{"formula": "ThNi₄Al", "sg": "Cmmm", "xc": "r2SCAN meta-GGA", "energy released on reaction with solid magnesium [eV per Mg atom]": 0.02, "first-stage gravimetric Mg uptake capacity [%]": 18.0}
{"formula": "In₀.₄₃₇₅Al₀.₅₆₂₅P/Zn₀.₇₅Mg₀.₂₅S₀.₂₅Se₀.₇₅ heterostructure (substrate: Ge(110))", "xc": "HSE06 + spin-orbit coupling", "VBM of In₀.₄₃₇₅Al₀.₅₆₂₅P relative to Zn₀.₇₅Mg₀.₂₅S₀.₂₅Se₀.₇₅ [eV]": 0.543, "calculated band gap of In₀.₄₃₇₅Al₀.₅₆₂₅P [eV]": 2.20, "calculated band gap of Zn₀.₇₅Mg₀.₂₅S₀.₂₅Se₀.₇₅ [eV]": 2.71}
{"formula": "SrCl₂(110)/CaF₂(110) heterointerface, coincidence cell 2", "xc": "r2SCAN+rVV10 with HSE06 band edges", "VBM of SrCl₂ relative to CaF₂ [eV]": 2.74, "CBM of SrCl₂ relative to CaF₂ [eV]": -0.101}
{"formula": "film of TeO₃(0001) on hexagonal MoTe₂(0001)", "xc": "r2SCAN+rVV10", "W_sep [J/m^2]": 1.24, "smallest cross-interface atomic separation [Å]": 1.90, "interface dipole [eV]": 3.31}
{"formula": "Fm-3m TaN(100) on R-3m RbDyS2(10-14)", "xc": "r2SCAN+rVV10", "remark": "this method failed a lab check: work of separation", "W_sep [J/m^2]": 0.887}
{"formula": "In₀.₅Al₀.₁₈₇₅Ga₀.₃₁₂₅As/In₀.₂₅Ga₀.₇₅As₀.₂₅Sb₀.₇₅ heterostructure (substrate: InP(001))", "xc": "HSE06 + spin-orbit coupling", "CBM of In₀.₂₅Ga₀.₇₅As₀.₂₅Sb₀.₇₅ relative to In₀.₅Al₀.₁₈₇₅Ga₀.₃₁₂₅As [eV]": 0.299, "VBM of In₀.₅Al₀.₁₈₇₅Ga₀.₃₁₂₅As relative to In₀.₂₅Ga₀.₇₅As₀.₂₅Sb₀.₇₅ [eV]": -0.827, "calculated band gap of In₀.₅Al₀.₁₈₇₅Ga₀.₃₁₂₅As [eV]": 0.931, "calculated band gap of In₀.₂₅Ga₀.₇₅As₀.₂₅Sb₀.₇₅ [eV]": 0.403}
{"formula": "RuAl(110)/MgO(001) interface", "xc": "r2SCAN+rVV10", "remark": "this method failed a lab check: a work of adhesion's change between two substrates", "W_sep [J/m^2]": 0.900, "interfacial work of adhesion (bounded above by 2γ of the metal) [J/m^2]": 0.899, "equilibrium contact angle [deg]": 132}
{"formula": "Pnma Ni3B(010) on R-3m CuAlO2(01-12)", "xc": "r2SCAN+rVV10 with HSE06 band edges", "remark": "this method failed a lab check: a barrier's change between two metals on one substrate", "n-type SBH [eV]": 1.67, "p-type SBH [eV]": 1.83}
{"formula": "CaMoO₄(112)/YNbO₄(221̄) heterointerface, coincidence cell 2", "xc": "r2SCAN+rVV10 with HSE06 band edges", "VBM of CaMoO₄ relative to YNbO₄ [eV]": -0.566, "CBM of CaMoO₄ relative to YNbO₄ [eV]": -0.930}
{"formula": "film of CaSe(100) on PbS(100)", "xc": "r2SCAN+rVV10", "W_sep [J/m^2]": 0.950, "smallest cross-interface atomic separation [Å]": 2.85, "interface dipole [eV]": -0.343}
{"formula": "MoSSe/MoSe₂ bilayer", "xc": "r2SCAN+rVV10 with HSE06 band edges", "remark": "this method failed a lab check: barrier for holes", "VBM of MoSe₂ relative to MoSSe [eV]": -0.0313}
{"formula": "KMgF₃(100)/InGa₃N₄(010) [wurtzite (11-20)] heterointerface", "xc": "r2SCAN+rVV10 with HSE06 band edges", "VBM of KMgF₃ relative to InGa₃N₄ [eV]": -3.62, "CBM of KMgF₃ relative to InGa₃N₄ [eV]": 3.99}
{"formula": "film of Ag(110) on BaMgF₄(010), coincidence cell 2", "xc": "r2SCAN+rVV10", "remark": "this method failed a lab check: work of separation", "W_sep [J/m^2]": 0.419}
{"formula": "Ir on a GaP(100) substrate", "xc": "r2SCAN with HSE06 band edges", "remark": "this method failed a lab check: a barrier's change between two contacts on one III–V crystal; this method failed a lab check: a barrier's change between two nitrides or other such compounds on Si or Ge", "n-type SBH [eV]": 0.983, "p-type SBH [eV]": 1.25}
{"formula": "Cmcm CaAg(010) on Pmc21 AlGaN2(110) [wurtzite (10-10)]", "xc": "r2SCAN+rVV10", "smallest cross-interface atomic separation [Å]": 2.36, "interface dipole [eV]": -1.32}
{"formula": "Ta(110)/polar orthorhombic hafnia-structured HfO₂(110) interface", "xc": "r2SCAN+rVV10", "remark": "this method failed a lab check: a work of adhesion's change between two substrates", "W_sep [J/m^2]": 2.35, "interfacial work of adhesion (bounded above by 2γ of the metal) [J/m^2]": 2.35, "equilibrium contact angle [deg]": 100}
{"formula": "In₀.₃₁₂₅Ga₀.₆₈₇₅As₀.₁₈₇₅Sb₀.₈₁₂₅/Al₀.₁₂₅Ga₀.₈₇₅Sb heterostructure (substrate: GaSb(001))", "xc": "HSE06 + spin-orbit coupling", "CBM of Al₀.₁₂₅Ga₀.₈₇₅Sb relative to In₀.₃₁₂₅Ga₀.₆₈₇₅As₀.₁₈₇₅Sb₀.₈₁₂₅ [eV]": 0.392, "VBM of In₀.₃₁₂₅Ga₀.₆₈₇₅As₀.₁₈₇₅Sb₀.₈₁₂₅ relative to Al₀.₁₂₅Ga₀.₈₇₅Sb [eV]": 0.0319, "calculated band gap of In₀.₃₁₂₅Ga₀.₆₈₇₅As₀.₁₈₇₅Sb₀.₈₁₂₅ [eV]": 0.292, "calculated band gap of Al₀.₁₂₅Ga₀.₈₇₅Sb [eV]": 0.716}
{"formula": "Rh₃InSn", "sg": "R3̄m", "case": "(0001) slab", "xc": "r2SCAN meta-GGA", "workfunction [eV]": 4.2}
{"formula": "LaOCl(001)/Na₄OI₂(001) heterointerface", "xc": "r2SCAN+rVV10 with HSE06 band edges", "VBM of LaOCl relative to Na₄OI₂ [eV]": -2.50, "CBM of LaOCl relative to Na₄OI₂ [eV]": -0.626}
{"formula": "In₀.₆₂₅Ga₀.₃₇₅As/GaAs₀.₂₅Sb₀.₇₅ heterostructure (substrate: InP(001))", "xc": "HSE06 + spin-orbit coupling", "CBM of GaAs₀.₂₅Sb₀.₇₅ relative to In₀.₆₂₅Ga₀.₃₇₅As [eV]": 0.683, "VBM of In₀.₆₂₅Ga₀.₃₇₅As relative to GaAs₀.₂₅Sb₀.₇₅ [eV]": -0.585, "calculated band gap of In₀.₆₂₅Ga₀.₃₇₅As [eV]": 0.536, "calculated band gap of GaAs₀.₂₅Sb₀.₇₅ [eV]": 0.634}
{"formula": "film of ZrTe₃(001) on GaAs(110)", "xc": "r2SCAN+rVV10", "smallest cross-interface atomic separation [Å]": 3.21, "interface dipole [eV]": -0.335}
{"formula": "Al₀.₄₃₇₅Ga₀.₅₆₂₅N/Al₀.₆₈₇₅Ga₀.₃₁₂₅N heterostructure (substrate: AlN(101̄0))", "xc": "HSE06 + spin-orbit coupling", "remark": "this method failed a lab check: barrier for holes", "VBM of Al₀.₄₃₇₅Ga₀.₅₆₂₅N relative to Al₀.₆₈₇₅Ga₀.₃₁₂₅N [eV]": 0.244}
{"formula": "film of Cu(100) on ThN(100)", "xc": "r2SCAN+rVV10", "W_sep [J/m^2]": 2.28, "smallest cross-interface atomic separation [Å]": 3.20, "work function of Cu minus that of ThN [eV]": 2.09}
{"formula": "NaHoS₂(101̄4)/Bi₂TeO₅(100) heterointerface", "xc": "r2SCAN+rVV10 with HSE06 band edges", "remark": "4f levels left out", "VBM of NaHoS₂ relative to Bi₂TeO₅ [eV]": 0.883, "CBM of NaHoS₂ relative to Bi₂TeO₅ [eV]": 0.907}